formula & space group & functional & E_form [eV atom⁻¹] \\
\hline
CaMgAg2Au3 & C2, monoclinic & HSE & -0.44 \\